DFT results

| Formula | Case | Functional | Remark | Relative electronic energy of the doublet state (quartet = 0) [eV] |
|---|---|---|---|---|
| gaseous OsCl3 | name: osmium trichloride | B2GP-PLYP-D3(BJ)//ωB97X-D3(BJ) | - | 0.53 |
| gaseous Mo(NtBu)2⁻ | quartet, anion of: bis(tert-butylimido)molybdenum | r2SCAN-D4//ωB97X-D3(BJ) | the doublet is spin-contaminated, so the true gap may differ much | 0.20 |
| gaseous RuH2⁺ | quartet, rearranged, cation of: ruthenium dihydride | PBE0-D3(BJ)//ωB97X-D3(BJ) | the doublet is spin-contaminated, so the true gap may differ much | 0.60 |
| gaseous CoCp(CO)⁺ | quartet, cation of: carbonyl(cyclopentadienyl)cobalt | r2SCAN-D4//ωB97X-D3(BJ) | the doublet is spin-contaminated, so the true gap may differ much; a ground state's spin is unsure | -0.11 |